DFT results

DFT (PBE) gives monoclinic TiGeSi (C2/c) a DOS within ~0.2 eV of E_F of 0.360 states/eV per atom. DFT (PBE) predicts that alpha-quartz silicon dioxide (P3_221) (4 GPa) (remark: doubtful) has a directionally averaged hole effective mass (harmonic mean) of 3.245 m_e.